- GeScSe3 in #148, neutral Se-site vacancy (VSe), Se-rich growth conditions: r²SCAN+rVV10 formation energy E_f 2.23 eV